amorphous multicomponent oxide with In, Ga and Zn cations in a mole ratio of 1:4:1, O atom (bonded to 3 Ga; 2.97 Å from the defect) at interstitial H (charge +1; as a hydroxyl; nearest metals Ga at 2.4 Å, Ga at 2.6 Å, In at 2.6 Å, Ga at 2.8 Å and Ga at 2.9 Å) by LAK on r2SCAN geometries (remark: such values missed their lab check; a learned potential made the glass; includes a lasting rearrangement of the glass) -> quadrupole coupling C_Q of ¹⁷O 4.52 MHz
amorphous InGaZnO4, O atom (bonded to 3 In and 1 Zn; to 2 In, 1 Ga and 1 Zn without the defect; 2.34 Å from the defect) at an O vacancy (charge +2; the missing O was bonded to 2 In and 1 Zn; nearest metals In at 2.0 Å, In at 2.1 Å, Zn at 2.8 Å, Zn at 3.5 Å and Ga at 3.6 Å) by r²SCAN (remark: such values missed their lab check; a learned potential made the glass; includes a lasting rearrangement of the glass; the sign means little, as η is near 1) -> quadrupole coupling C_Q of ¹⁷O -5.51 MHz, field-gradient asymmetry η 0.90
amorphous multicomponent oxide with In, Ga and Zn cations in a mole ratio of 2:1:1, O atom (bonded to 3 In and 1 Ga; 3.45 Å from the defect) at an O vacancy holding two H (charge +2; as one H on metal and a hydroxyl; the missing O was bonded to 2 In and 2 Zn; nearest metals Zn at 1.9 Å, In at 2.2 Å, In at 2.2 Å, Zn at 2.6 Å and Zn at 3.5 Å) by HSE06 on r2SCAN geometries (remark: such values missed their lab check; a learned potential made the glass) -> quadrupole coupling C_Q of ¹⁷O -3.26 MHz
a-In-Zn-O (cation ratio In:Zn = 5:1), O atom (bonded to 1 In and 2 Zn; 1.65 Å from the defect) at interstitial H (charge +1; as a hydroxyl; nearest metals Zn at 2.2 Å, In at 2.5 Å, In at 2.5 Å, Zn at 2.7 Å and In at 2.8 Å) by LAK on r2SCAN geometries (remark: such values missed their lab check; a learned potential made the glass) -> quadrupole coupling C_Q of ¹⁷O -3.44 MHz
amorphous multicomponent oxide with In, Ga and Zn cations in a mole ratio of 10:1:1, O atom (bonded to 3 In and 1 Zn; 3.81 Å from the defect) at an O vacancy holding two H (charge +2; as one H on metal and a hydroxyl; the missing O was bonded to 3 In; nearest metals In at 1.8 Å, In at 2.3 Å, In at 2.3 Å, In at 3.2 Å and In at 3.6 Å) by LAK on r2SCAN geometries (remark: such values missed their lab check; a learned potential made the glass) -> quadrupole coupling C_Q of ¹⁷O 1.75 MHz
a-Ga-Zn-O (cation ratio Ga:Zn = 1:2), O atom (bonded to 2 Ga and 1 Zn; 3.54 Å from the defect) at an O vacancy (charge +2; the missing O was bonded to 1 Ga and 2 Zn; nearest metals Zn at 2.1 Å, Ga at 2.5 Å, Zn at 2.5 Å, Ga at 2.6 Å and Ga at 3.7 Å) by r²SCAN (remark: such values missed their lab check; a learned potential made the glass) -> quadrupole coupling C_Q of ¹⁷O 4.87 MHz, field-gradient asymmetry η 0.42
amorphous multicomponent oxide with In, Ga and Zn cations in a mole ratio of 4:2:3, O atom (bonded to 2 In, 1 Ga and 1 Zn at 1.92 to 2.20 Å), defect-free, quenched sample 1 by LAK on r2SCAN geometries (remark: such values missed their lab check; a learned potential made the glass) -> quadrupole coupling C_Q of ¹⁷O 1.97 MHz
a-Ga-Zn-O (cation ratio Ga:Zn = 5:1), O atom (bonded to 3 Ga; 3.72 Å from the defect) at interstitial H (charge -1; as a hydroxyl; nearest metals Ga at 2.4 Å, Ga at 2.6 Å, Ga at 2.6 Å, Ga at 2.8 Å and Zn at 2.8 Å) by LAK on r2SCAN geometries (remark: such values missed their lab check; a learned potential made the glass; it may ionize in a larger cell; metals trap two of the electrons, and in HSE06 such forms are almost never as stable as charge +1; includes a lasting rearrangement of the glass; the sign means little, as η is near 1) -> quadrupole coupling C_Q of ¹⁷O 4.18 MHz
amorphous In-Ga-Zn oxide (In:Ga:Zn = 1:3:2), O atom (bonded to 1 Ga and 3 Zn; to 1 Ga and 2 Zn without the defect; 2.70 Å from the defect) at an O vacancy holding one H (charge +1; as H on metal; the missing O was bonded to 1 In, 1 Ga and 1 Zn; nearest metals Zn at 1.7 Å, Ga at 2.0 Å, In at 2.6 Å, Ga at 3.1 Å and Ga at 3.2 Å) by HSE06 on r2SCAN geometries (remark: such values missed their lab check; a learned potential made the glass; the sign means little, as η is near 1) -> quadrupole coupling C_Q of ¹⁷O 3.54 MHz
a-In-Ga-O (cation ratio In:Ga = 2:1), O atom (bonded to 3 In and 1 Ga; 2.59 Å from the defect) at interstitial H (charge -1; as H on metal; nearest metals In at 1.9 Å, Ga at 2.4 Å, In at 2.6 Å, Ga at 2.9 Å and In at 3.0 Å) by LAK on r2SCAN geometries (remark: such values missed their lab check; a learned potential made the glass; usually not the lowest form at this charge) -> quadrupole coupling C_Q of ¹⁷O -3.43 MHz
amorphous multicomponent oxide with In, Ga and Zn cations in a mole ratio of 2:1:3, O atom (bonded to 2 In and 1 Ga; 2.87 Å from the defect) at an O vacancy holding one H (charge -1; as H on metal; the missing O was bonded to 1 In, 1 Ga and 2 Zn; nearest metals In at 1.9 Å, Ga at 1.9 Å, Zn at 2.4 Å, Zn at 2.4 Å and Zn at 3.4 Å) by r²SCAN (remark: such values missed their lab check; a learned potential made the glass; it may ionize in a larger cell; metals trap two of the electrons, and in HSE06 such forms are almost never as stable as charge +1) -> quadrupole coupling C_Q of ¹⁷O 4.35 MHz, field-gradient asymmetry η 0.36
a-In-Ga-O (cation ratio In:Ga = 1:5), O atom (bonded to 3 Ga; 3.95 Å from the defect) at interstitial H (charge -1; as a hydroxyl; nearest metals Ga at 2.4 Å, Ga at 2.4 Å, In at 2.5 Å, In at 2.6 Å and Ga at 3.0 Å) by r²SCAN (remark: such values missed their lab check; a learned potential made the glass; metals trap two of the electrons, and in HSE06 such forms are almost never as stable as charge +1) -> quadrupole coupling C_Q of ¹⁷O 6.18 MHz, field-gradient asymmetry η 0.24
amorphous multicomponent oxide with In, Ga and Zn cations in a mole ratio of 2:2:1, O atom (bonded to 3 In and 1 Ga; 2.42 Å from the defect) at interstitial H (charge -1; as H on metal; nearest metals Ga at 1.6 Å, In at 1.9 Å, Ga at 2.7 Å, Zn at 3.1 Å and Ga at 3.2 Å) by LAK on r2SCAN geometries (remark: such values missed their lab check; a learned potential made the glass; usually not the lowest form at this charge) -> quadrupole coupling C_Q of ¹⁷O 2.00 MHz
amorphous In-Zn oxide (In:Zn = 1:1), O atom (bonded to 1 In and 3 Zn at 1.93 to 2.24 Å), defect-free, quenched sample 2 by r2SCAN with semicore states (remark: such values missed their lab check; a learned potential made the glass) -> quadrupole coupling C_Q of ¹⁷O 1.54 MHz
amorphous multicomponent oxide with In, Ga and Zn cations in a mole ratio of 3:2:1, O atom (bonded to 3 In and 1 Ga; 2.51 Å from the defect) at interstitial H (charge +1; as a hydroxyl; nearest metals Ga at 2.4 Å, In at 2.6 Å, In at 2.9 Å, In at 2.9 Å and In at 3.1 Å) by r²SCAN (remark: such values missed their lab check; a learned potential made the glass; includes a lasting rearrangement of the glass) -> quadrupole coupling C_Q of ¹⁷O 2.29 MHz, field-gradient asymmetry η 0.63
amorphous multicomponent oxide with In, Ga and Zn cations in a mole ratio of 3:1:1, O atom (neighbours Ga at 1.86 Å (which has 4 O), In at 2.14 Å (6 O), In at 2.19 Å (6 O), In at 2.39 Å (4 O); 3.27 Å from the defect) at an O vacancy holding one H (charge -1; as H on metal; the missing O was bonded to 2 In and 2 Zn; nearest metals Zn at 2.0 Å, In at 2.3 Å, In at 2.4 Å, Ga at 2.5 Å and Zn at 2.6 Å) by LAK on r2SCAN geometries (remark: such values missed their lab check; a learned potential made the glass; it may ionize in a larger cell; metals trap two of the electrons, and in HSE06 such forms are almost never as stable as charge +1) -> quadrupole coupling C_Q of ¹⁷O 2.63 MHz, field-gradient asymmetry η 0.77
amorphous multicomponent oxide with In, Ga and Zn cations in a mole ratio of 1:1:2, O atom (bonded to 2 Ga and 1 Zn at 1.84 to 1.96 Å), defect-free, quenched sample 4 by r2SCAN with semicore states (remark: such values missed their lab check; a learned potential made the glass) -> quadrupole coupling C_Q of ¹⁷O 5.57 MHz
amorphous multicomponent oxide with In, Ga and Zn cations in a mole ratio of 2:1:2, O atom (bonded to 3 In; 3.28 Å from the defect) at an O vacancy holding two H (charge +2; as one H on metal and a hydroxyl; the missing O was bonded to 2 In, 1 Ga and 1 Zn; nearest metals Zn at 1.9 Å, In at 2.2 Å, Ga at 2.4 Å, In at 2.6 Å and Zn at 3.2 Å) by LAK on r2SCAN geometries (remark: such values missed their lab check; a learned potential made the glass) -> quadrupole coupling C_Q of ¹⁷O 4.43 MHz
a-Ga-Zn-O (cation ratio Ga:Zn = 1:1), O atom (bonded to 1 Ga and 3 Zn at 1.91 to 2.19 Å), defect-free, quenched sample 2 by r²SCAN (remark: such values missed their lab check; a learned potential made the glass) -> quadrupole coupling C_Q of ¹⁷O 4.65 MHz, field-gradient asymmetry η 0.28
amorphous In-Ga oxide (In:Ga = 3:1), O atom (bonded to 2 In and 2 Ga; 3.92 Å from the defect) at interstitial H (charge +1; as a hydroxyl; nearest metals In at 2.4 Å, Ga at 2.6 Å, In at 2.7 Å, In at 2.9 Å and Ga at 3.2 Å) by HSE06 on r2SCAN geometries (remark: such values missed their lab check; a learned potential made the glass) -> quadrupole coupling C_Q of ¹⁷O 3.12 MHz
amorphous multicomponent oxide with In, Ga and Zn cations in a mole ratio of 1:2:1, O atom (bonded to 2 In and 1 Zn; 2.87 Å from the defect) at interstitial H (charge -1; as H on metal; nearest metals Zn at 1.7 Å, Ga at 1.9 Å, Zn at 2.6 Å, Ga at 2.9 Å and In at 3.0 Å) by r²SCAN (remark: such values missed their lab check; a learned potential made the glass; usually not the lowest form at this charge; includes a lasting rearrangement of the glass) -> quadrupole coupling C_Q of ¹⁷O 5.52 MHz, field-gradient asymmetry η 0.45
a-In-Zn-O (cation ratio In:Zn = 1:3), O atom (bonded to 1 In and 3 Zn at 1.92 to 2.20 Å) (the lower in coupling of 2 such), defect-free, quenched sample 3 by LAK on r2SCAN geometries (remark: such values missed their lab check; a learned potential made the glass) -> quadrupole coupling C_Q of ¹⁷O 1.89 MHz
a-In-Ga-O (cation ratio In:Ga = 1:1), O atom (bonded to 3 Ga at 1.86 to 1.89 Å), defect-free, quenched sample 4 by HSE06 on r2SCAN geometries (remark: such values missed their lab check; a learned potential made the glass) -> quadrupole coupling C_Q of ¹⁷O 6.43 MHz
amorphous multicomponent oxide with In, Ga and Zn cations in a mole ratio of 1:1:4, O atom (bonded to 2 Ga and 2 Zn; 3.32 Å from the defect) at an O vacancy (charge 0; the missing O was bonded to 1 In, 1 Ga and 2 Zn; nearest metals Ga at 1.6 Å, Zn at 1.7 Å, In at 2.4 Å, Zn at 2.6 Å and Zn at 3.3 Å) by HSE06 on r2SCAN geometries (remark: such values missed their lab check; a learned potential made the glass) -> quadrupole coupling C_Q of ¹⁷O 4.34 MHz
amorphous Ga2O3, O atom (bonded to 3 Ga; 3.24 Å from the defect) at an O vacancy (charge 0; the missing O was bonded to 3 Ga; nearest metals Ga at 1.5 Å, Ga at 1.7 Å, Ga at 2.2 Å, Ga at 3.3 Å and Ga at 3.5 Å) by r²SCAN (remark: such values missed their lab check; a learned potential made the glass) -> quadrupole coupling C_Q of ¹⁷O 6.54 MHz, field-gradient asymmetry η 0.19
amorphous multicomponent oxide with In, Ga and Zn cations in a mole ratio of 1:3:6, O atom (of a hydroxyl; neighbours Ga at 1.89 Å (which has 4 O), Zn at 1.99 Å (4 O), Zn at 2.12 Å (5 O); H at 0.981 Å; 0.98 Å from the defect) at interstitial H (charge -1; as a hydroxyl; nearest metals Ga at 2.3 Å, Zn at 2.4 Å, Zn at 2.5 Å, Zn at 2.6 Å and Zn at 2.6 Å) by LAK on r2SCAN geometries (remark: such values missed their lab check; a learned potential made the glass; metals trap two of the electrons, and in HSE06 such forms are almost never as stable as charge +1; includes a lasting rearrangement of the glass; the sign means little, as η is near 1) -> quadrupole coupling C_Q of ¹⁷O -5.29 MHz, field-gradient asymmetry η 0.96
amorphous multicomponent oxide with In, Ga and Zn cations in a mole ratio of 5:1:3, O atom (of a hydroxyl; neighbours In at 2.25 Å (which has 6 O), In at 2.33 Å (5 O), In at 2.42 Å (6 O); H at 0.988 Å; 0.99 Å from the defect) at interstitial H (charge -1; as a hydroxyl; nearest metals Zn at 2.6 Å, In at 2.8 Å, In at 2.9 Å, In at 3.1 Å and In at 3.1 Å) by LAK on r2SCAN geometries (remark: such values missed their lab check; a learned potential made the glass; metals trap two of the electrons, and in HSE06 such forms are almost never as stable as charge +1; includes a lasting rearrangement of the glass) -> quadrupole coupling C_Q of ¹⁷O -5.09 MHz, field-gradient asymmetry η 0.68